Q: What does DD-PBE0 on HSE06 geometries give for a substitutional Li impurity at the Al site neighboring a substitutional Ca impurity at the Al site in AlN (charge 0, spin 1/2, about C1 symmetry, nucleus: N with 1 N at 1.39 Å, 2 Al at 1.99 to 2.01 Å, 1 Li at 2.04 Å and 1 Ca at 2.48 Å, with the most spin) (remark: the sign means little, as η is near 1)?
A: The ¹⁴N quadrupole coupling constant e²qQ/h is -3.89 MHz.

Task: estimate the RPBE//rev-vdW-DF2 result for CoH(PF3)4(a) → Co(PF3)4(a) + H(a) on Si-terminated CoSi2(111) predosed to a coverage of 6.1 Co atoms/nm² (in-plane cell area 1.49 nm²) (remark: an adsorbed state may be short-lived; the barrier may be far too high, as the path may not begin at the reactant's lowest pose; the program warned about an electronic state; only an estimate, as no saddle converged; the reactant is unbound in this method, so this means little).
Answer: forward activation barrier from the adsorbed reactant 1.26 eV

Task: estimate the DD-r2SCAN result for a substitutional Li impurity at the Zn site neighboring a substitutional Li impurity at the Zn site in GaInO4Zn (space group P2/m, #10) (cation-ordered cell, M = 1 μB at charge -1, M = 0 μB at charge -2) (remark: the pair isn't bound at some charges; such values missed their lab check).
Answer: vertical PL energy, conduction band electron captured by the defect at q = -1 0.43 eV and vertical photoionisation energy for hole release from charge state -1 3.65 eV

Task: estimate the HISS result for a single oxygen vacancy co-decorated with H and F near the amorphous SiO2/amorphous InGaZnO4 heterointerface (6.4 Å from interface 1 on the amorphous InGaZnO4 side) (remark: one site in one model; not checked against measurements).
Answer: energy released on binding a free H atom and a free F atom, EF = E_CBM of a-InGaZnO4 7.78 eV

Q: What does HSE06 give for a substitutional Fe impurity at the Ga site neighboring a substitutional Cd impurity at the Ga site in GaN (charge 0, spin 2, about C1 symmetry, nucleus: Cd with 4 N at 2.16 to 2.24 Å, part of the defect, 3.2 Å from the atom with the most spin) (remark: the isotropic part lacks core polarization)?
A: The smallest-magnitude principal value of the ¹¹¹Cd hyperfine tensor is -42.4 MHz, the middle-magnitude eigenvalue of the ¹¹¹Cd hyperfine tensor A is -51.1 MHz and the largest-magnitude principal value of the ¹¹¹Cd hyperfine tensor is -53.5 MHz.

Task: estimate the r2SCAN+rVV10 result for the tetragonal polymorph of HfO2 (P42/nmc) with 3.12% of its cation sites taken by Ca and 3.12% by Mo (zero external stress, random alloy modelled by one Hf30CaMoO64 SQS) (remark: not checked against measurements).
Answer: mean electronic dielectric constant 4.78

Task: estimate the PBE0-D3(BJ)//ωB97X-D3(BJ) result for the gas-phase dissociative ionization e⁻ + Zr(NH2)(NMe2) → Zr(NH2) + NMe2⁺ (rearranged) + 2 e⁻ (remark: not checked against measurements; a ground state's spin is unsure).
Answer: 0 K thermochemical threshold energy 9.72 eV

Q: What does rev-vdW-DF2//r2SCAN+rVV10 give for the reaction O-H* + WF6 → O-WF5* + HF (first ligand exchange) on hydroxylated ZrO2(-111) of the monoclinic phase, with 2.3 terminal and 2.3 bridging OH groups and 2.3 H2O per nm² (in-plane supercell area of 1.33 nm²) (remark: not checked against measurements)?
A: The ΔE_ads of the pre-reaction complex (negative when bound) is -1.37 eV, the reaction energy with reactants and products at infinite separation is -1.05 eV, the energy of reaction ΔEr at the most favourable site studied (reactants and products both separated) is -1.17 eV, the reaction energy ΔEr before product desorption, referenced to the separated reactants is -1.59 eV and the energy change on desorption of the product molecule (adsorbed → gas) is 0.55 eV.

Q: What does PBEsol on HSE06 geometries give for a Si-on-Hf antisite defect neighboring a Si-on-Hf antisite defect in hafnon (HfO4Si) (charge +1, spin 1/2, about C1 symmetry, nucleus: Si with 4 O at 1.61 to 1.70 Å, 1.7 Å from the atom with the most spin)?
A: The ∫(ρ↑ − ρ↓) dV over the atom's Voronoi cell is -0.004 electrons.

Q: What does r2SCAN molecular dynamics give for one impact of a neutral 5 eV Cl atom on initially clean Si(100)-p(2×2) buckled-dimer surface with F at a coverage of 13.5 × 10¹⁴ cm⁻² (θ = 0°, aim point 0.1 Å from the topmost Si atom, impact parameters 1.30 Å to F at 0.8 Å above the top and 1.50 Å to F at 0.6 Å above the top, T = 0 K, depth positive below the host's topmost atom and negative above) (remark: one trajectory, not a mean)?
A: The projectile depth at 116.3 fs is -1.91 angstrom, the projectile depth at 158.7 fs is -1.42 angstrom, the projectile depth at 201.5 fs is -1.43 angstrom and the projectile depth at 242.1 fs is -1.51 angstrom.

Task: estimate the PBEsol on HSE06 geometries result for a substitutional Mg impurity at the Hf site neighboring a substitutional La impurity at the Hf site in o-HfO2 (space group Pca21, #29) (charge 0, spin 1/2, about C1 symmetry, nucleus: O with 2 Hf at 2.11 to 2.17 Å and 1 Mg at 2.46 Å, with the most spin) (remark: the electron may be partly the host's own).
Answer: ¹⁷O A_iso -23.4 MHz, ¹⁷O anisotropic HFCC A_aniso (A∥ = A_iso + 2A_aniso) -88.4 MHz, ¹⁷O quadrupole coupling constant -9.34 MHz and ∫(ρ↑ − ρ↓) dV over the atom's Voronoi cell 0.589 electrons

Task: estimate the HSE06 on r2SCAN geometries result for an O atom (bonded to 2 In and 1 Ga; 3.50 Å from the defect) at an O vacancy holding one H (charge +1; as H on metal; the missing O was bonded to 1 In, 1 Ga and 2 Zn; nearest metals Ga at 1.8 Å, Zn at 2.2 Å, In at 2.5 Å, Zn at 2.9 Å and Ga at 3.2 Å) in amorphous In-Ga-Zn oxide (In:Ga:Zn = 1:1:2) (remark: such values missed their lab check; a learned potential made the glass).
Answer: ¹⁷O NMR quadrupolar coupling parameter C_Q 3.80 MHz

Q: What does RPBE//rev-vdW-DF2 give for SiH3SiHSiH3 adsorbed on a Ni/Si-terminated NiSi(111) slab already carrying 0.6 iPr-dad per nm² (1.54 nm² cell, iPr-dad: 1,4-diisopropyl-1,4-diazabutadiene) (remark: the same calculation in rev-vdW-DF2 missed its lab check on clean surfaces; the clean surface's cell may differ in width)?
A: The change in adsorption energy relative to the clean surface (positive = weaker binding) is 0.05 eV.

Task: estimate the HSE06 result for a near-interface H interstitial at Al2O3 on In0.5Ga0.5As(110) (0.1 Å into the amorphous Al2O3 from interface 2, the lower (110) face of In0.5Ga0.5As against Al2O3, bonded to 1 As at charge +1, bonded to 1 As at charge -1) (remark: one site in one model; not converged with the cell's size; this method missed its lab check).
Answer: thermodynamic charge-state transition energy (+1/-1) from the valence band top of In0.5Ga0.5As 0.38 eV, EC − Et (+1/-1, In0.5Ga0.5As) 0.14 eV, defect level (+1/-1) above EV of a-Al2O3 3.66 eV and (+1/-1) charge transition level below the CBM of amorphous Al2O3 1.78 eV

Task: estimate the transition-state theory on PBEsol with r2SCAN+rVV10's prefactor result for a single adatom of Co on Ru(0001) with one quarter of its top-layer sites taken by Pd (remark: not checked against measurements; the added element's arrangement is assumed).
Answer: hopping rate per path in the easiest direction at 25 °C 0.0033 s⁻¹, hopping rate per path in the easiest direction at 100 °C 3.3 s⁻¹, hopping rate per path in the easiest direction at 250 °C 8800 s⁻¹ and hopping rate per path in the easiest direction at 400 °C 700000 s⁻¹

Task: estimate the LC-ωPBE-D3(BJ)/SMD//B3LYP-D4 result for Si-N bond scission by aqueous H3PO4 in Si(NH2)3-NH2 (a model cluster for Si3N4) (2 added explicit waters, c(etchant) = 1 mol/L, along the associative path) (remark: this method missed its lab check).
Answer: Gibbs free energy of the reactant complex relative to the separated reactants at 25 °C -30.8 kJ/mol, ΔG‡(TS1) vs. separated reactants (Si–O formation + H transfer, 25 °C) -11.3 kJ/mol, ΔG(INT) vs. separated reactants (adduct, 25 °C) -97.3 kJ/mol, ΔG(isolated reactants → transition state 2) for cleavage of the Si–N bond at 25 °C -44.8 kJ/mol and Gibbs free energy of the product complex relative to the separated reactants at 25 °C -142.9 kJ/mol

Task: estimate the r2SCAN on r2SCAN+rVV10 geometries result for the reaction Sr-O + NH3 → Sr-NH2 + H-O of one molecule with one Sr-O bond in non-crystalline SrTiO3 (for one 2.54 Å bond chosen for a low-energy transition state, attacked Sr bonded to 6 O, leaving O bonded to 1 Ti and 3 Sr at 98°, 109° and 133° to that bond) (remark: barely checked against measurements; a learned potential made the glass; other bonds change too; probably about 0.2 eV too low, to judge by coupled cluster on molecules; the search is unsure in glasses with a metal; the attacked bond doesn't fully break).
Answer: E(TS) − E(free molecule) − E(empty glass) 0.50 eV and E_act with respect to the molecule's most favorable state next to the bond 0.54 eV

Task: estimate the r2SCAN result for an additional tungsten atom in the amorphous Ga2O3 matrix (total cell charge +5, mean over cells of the lowest-energy site) (remark: this method missed its lab check; a learned potential made the glass; charge or spin leaves the guest in some cells).
Answer: NN distance around W 1.81 angstrom

Task: estimate the HSE06 on r2SCAN geometries result for an O atom (bonded to 3 Ga; 2.91 Å from the defect) at an O vacancy holding one H (charge -1; as H on metal; the missing O was bonded to 3 Ga; nearest metals Ga at 1.9 Å, Ga at 1.9 Å, Ga at 2.0 Å, Ga at 2.6 Å and Ga at 3.2 Å) in amorphous Ga2O3 (a-Ga2O3) (remark: such values missed their lab check; a learned potential made the glass; metals trap two of the electrons).
Answer: ¹⁷O NMR quadrupolar coupling parameter C_Q 6.95 MHz

Task: estimate the RPBE//r2SCAN+rVV10 result for the reaction Sc* + 3 F* + 3 Hacnac(g) → Sc vacancy + Sc(acnac)3(g) + 3 HF(g) (acnac = 4-iminopent-2-en-2-olate) at a top Sc atom (originally bonded to 5 F) on ScF3(100) at its fivefold site (surface area of 1.62 nm² per cell) (remark: r2SCAN+rVV10 missed its lab check on which materials etch; includes a rearrangement of the surface; the vacancy's form may be peculiar to r2SCAN+rVV10).
Answer: overall reaction energy per atom removed 5.21 eV

Q: What does rev-vdW-DF2//r2SCAN+rVV10 give for the reaction C5H5* → C5H4* + H* (ligand's decomposition on a metal; following CpH → C5H5* + H) on bare Pt(111) surface (A = 1.07 nm² per surface cell) (remark: not checked against measurements; its electronic state is in doubt)?
A: The reaction energy ΔE is 0.98 eV and the ΔE_rxn, product at the best site found is 0.81 eV.

Q: What does PBEsol give for layered hexagonal (held flat) AlN with B on 4.17% of the cation sites and Lu on 4.17% of the cation sites (stress-free, one quasi-random Al44B2Lu2N48 cell) (remark: not checked against measurements)?
A: The unit-cell dimension a is 3.288 angstrom and the cell parameter c is 4.232 angstrom.

Q: What does DD-PBE0 on HSE06 geometries give for a substitutional Hf impurity at the Y site neighboring a substitutional F impurity at the O site in cubic O3Y2 (charge -2, spin 1, on the Y site with 6 O at a mean 2.28 Å, about C1 symmetry, nucleus: Y with 5 O at 2.23 to 2.38 Å, with the most spin) (remark: hardly checked against measurements for such a metal; the orbital term is left out, and may be large; the isotropic part lacks core polarization)?
A: The isotropic hyperfine constant a of yttrium-89 is -22.4 MHz and the axial component b of the ⁸⁹Y hyperfine tensor (where A∥ = a + 2b) is -1.94 MHz.

Q: What does r2SCAN give for cleavage on the (101) plane of NbAl3 (space group I4/mmm) (D022 structure, cut between atomic planes 0.87 Å apart, with Al outermost on both sides) (remark: r2SCAN probably overstates the clean faces' magnetism)?
A: The traction at a rigid opening displacement of 0.15 Å is 13.2 GPa, the traction at a rigid opening displacement of 0.3 Å is 21.5 GPa, the traction at a rigid opening displacement of 0.45 Å is 26.3 GPa, the traction at a rigid opening displacement of 0.6 Å is 28.5 GPa, the traction at a rigid opening displacement of 0.67 Å is 28.7 GPa and the traction at a rigid opening displacement of 0.8 Å is 28.1 GPa.